{"compound": "cubic NbTi₃Sr₄O₁₂", "space_group": "Im3̄m", "method": "r2SCAN+U", "Sr 4d contribution to N(E_F) in states per eV per Sr atom": 0.027, "Ti 3d contribution to N(E_F) in states per eV per Ti atom": 0.93, "Nb 4d contribution to N(E_F) in states per eV per Nb atom": 0.96, "O 2p contribution to N(E_F) in states per eV per O atom": 0.021}
{"compound": "triclinic C₁₈H₂₀CuN₆O₈", "space_group": "P1̄", "method": "r2SCAN+rVV10", "mean Bader basin volume V_Bader of Cu [Å³]": 9.4, "mean Bader basin volume V_Bader of C [Å³]": 9.0, "mean Bader basin volume V_Bader of O [Å³]": 17.0, "mean Bader basin volume V_Bader of N [Å³]": 12.5, "mean Bader basin volume V_Bader of H [Å³]": 4.0}
{"compound": "orthorhombic Al₃Sr₄Ge", "space_group": "Pmm2", "method": "r²SCAN", "magnetisation μ_0M [T]": 0.023, "electron spin polarisation at ε_F [%]": -7}
{"compound": "monoclinic CdAsSe₂Cl", "space_group": "C2/m", "method": "r2SCAN+rVV10", "hole effective mass along the b axis [m₀]": 0.66, "hole effective mass at 9° from [101̄] [m₀]": 0.81, "hole effective mass at 9° from [101] [m₀]": 1.2}
{"compound": "monoclinic Al₂K₂O₃F₂", "space_group": "C2/m", "method": "r2SCAN shifted to the HSE06 gap", "threshold energy for direct absorption of 1 per micrometer [eV]": 6.86, "calculated absorption onset relative to the band gap [eV]": 1.03, "threshold energy for direct absorption of 10 per micrometer [eV]": 7.72, "direct contribution to the absorption coefficient at 589 nm [per μm]": 0.00, "limiting efficiency of a 0.5-micrometre-thick solar cell based on the direct absorption spectrum [%]": 0.0}
{"compound": "trigonal PaCsH₂F₈", "space_group": "P3̄", "method": "r2SCAN shifted to the HSE06 gap", "long-wavelength index of refraction": 1.45, "high-frequency relative permittivity": 2.11, "refractive index n (λ = 589 nm)": 1.46, "double refraction at long wavelengths": 0.034, "Δn at 589 nm": 0.034, "ν_d": 76}
{"compound": "monoclinic Mn₄Se₂S₃", "space_group": "C2/m", "method": "r²SCAN", "Bader partial charge averaged over Mn sites [e]": 1.27, "Bader partial charge averaged over Se sites [e]": -0.84, "Bader partial charge averaged over S sites [e]": -1.14}
{"compound": "tetragonal Hf₄ScN₅", "space_group": "I4/m", "method": "r²SCAN", "imaginary part of the interband dielectric function at 0.5 eV": 74, "imaginary part of the interband dielectric function at 0.75 eV": 14, "imaginary part of the interband dielectric function at 1 eV": 5.0, "imaginary part of the interband dielectric function at 1.25 eV": 2.3, "imaginary part of the interband dielectric function at 1.5 eV": 1.3, "imaginary part of the interband dielectric function at 2 eV": 0.55}
{"compound": "tetragonal Mn₃Tl₄Cl₁₀", "space_group": "I4/mmm", "method": "HSE06", "calculated electronic band gap [eV]": 4.69}
{"compound": "cubic PdRhCo₄", "space_group": "F4̄3m", "method": "r²SCAN", "magnetisation μ_0M [T]": 1.44, "electron spin polarisation at ε_F [%]": -73}
{"compound": "tetragonal Ni₁₂NbGe₃", "space_group": "P4/mmm", "method": "r²SCAN", "nearest-neighbour bond length d(Ni–Ge) [Å]": 2.47, "smallest nickel–nickel separation d_min [Å]": 2.50, "nearest-neighbour bond length d(Nb–Ni) [Å]": 2.52}
{"compound": "hexagonal CaSr₂Si₆", "space_group": "P6/mmm", "method": "r²SCAN", "principal EFG component V_zz at the Ca site [×10²¹ V/m²]": -0.21, "Ca-site field-gradient asymmetry parameter": 0.00, "absolute value of the nuclear quadrupole coupling constant of calcium [MHz]": 0.210, "highest nuclear quadrupole resonance frequency of calcium [MHz]": 0.045, "principal EFG component V_zz at the Si site [×10²¹ V/m²]": -2.65, "Si-site field-gradient asymmetry parameter": 0.23}
{"compound": "tetragonal CuRhZr₄", "space_group": "P4/mmm", "method": "r²SCAN", "free-carrier plasma energy without interband screening [eV]": 3.65, "minimum unscreened ħω_p over polarizations [eV]": 2.85, "lowest plasmon energy ħω_pl [eV]": 13.20, "solar-weighted absorptance of an optically thick sample [%]": 39, "T_lum (film thickness 10 nm) [%]": 18, "spectral width of the indefinite-permittivity range [eV]": 0.00}
{"compound": "tetragonal MoTa₂", "space_group": "I4/mmm", "method": "r²SCAN", "principal EFG component V_zz at the Ta site [×10²¹ V/m²]": -0.36, "Ta-site field-gradient asymmetry parameter": 0.00, "absolute value of the nuclear quadrupole coupling constant of tantalum [MHz]": 27.6, "highest nuclear quadrupole resonance frequency of tantalum [MHz]": 5.91, "principal EFG component V_zz at the Mo site [×10²¹ V/m²]": 0.98, "Mo-site field-gradient asymmetry parameter": 0.00}
{"compound": "AmOI", "space_group": "P4/nmm", "method": "r2SCAN+rVV10", "density of states at the Fermi energy [per eV per atom]": 0.30}
{"compound": "tetragonal Au₂LaSr₂", "space_group": "P4/mbm", "method": "r²SCAN", "smallest gold–gold separation d_min [Å]": 3.11, "nearest-neighbour bond length d(La–Au) [Å]": 3.19, "nearest-neighbour bond length d(Sr–Au) [Å]": 3.31}
{"compound": "orthorhombic Al₁₁Sr₃", "space_group": "Immm", "method": "r²SCAN", "imaginary part of the interband dielectric function at 3 eV": 17, "imaginary part of the interband dielectric function at 5 eV": 3.3}
{"compound": "orthorhombic SnInRb₂Br₅", "space_group": "Cmc2₁", "method": "r2SCAN+rVV10", "E above hull [meV/atom]": 70, "atomisation energy per atom [eV/atom]": 2.99, "density ρ [g/cm3]": 4.17, "spin-orbit-corrected formation energy per atom [eV/atom]": -1.300}
{"compound": "tetragonal Co₅ZrSc₂B₂", "space_group": "P4/mbm", "method": "r²SCAN", "nearest-neighbour bond length d(Co–B) [Å]": 2.08, "nearest-neighbour bond length d(Sc–B) [Å]": 2.62, "nearest-neighbour bond length d(Zr–Co) [Å]": 2.63}
{"compound": "monoclinic C₁₆H₁₆Br₂O₄S₂", "space_group": "C2/c", "method": "r2SCAN+rVV10", "m_h* (19° from a) [m₀]": 1.7, "hole effective mass at 19° from the c* axis [m₀]": 11, "hole effective mass along the b axis [m₀]": 13}
{"compound": "monoclinic CeLiKO₃", "space_group": "P2₁/m", "method": "r²SCAN", "mean Bader basin volume V_Bader of K [Å³]": 20.5, "mean Bader basin volume V_Bader of Li [Å³]": 2.9, "mean Bader basin volume V_Bader of Ce [Å³]": 16.8, "mean Bader basin volume V_Bader of O [Å³]": 18.0}
{"compound": "monoclinic UAlBaO₅", "space_group": "C2/c", "method": "r2SCAN+U", "electron effective mass along c [m₀]": 1.5, "conduction-band effective mass along b [m₀]": 44}
{"compound": "tetragonal SnAu₂Sr₃", "space_group": "P4/mmm", "method": "r²SCAN", "ratio of absorption cross-section to particle volume for a small sphere suspended in water at wavelengths of 400 to 700 nm [μm²/μm³]": 35, "ratio of absorption cross-section to particle volume for a small sphere suspended in water at wavelengths of 700 to 1350 nm [μm²/μm³]": 6.1}
{"compound": "orthorhombic CrFr₃F₇", "space_group": "Pbam", "method": "r2SCAN+U", "site-resolved magnetic moment (Cr) [μ_B]": 1.63}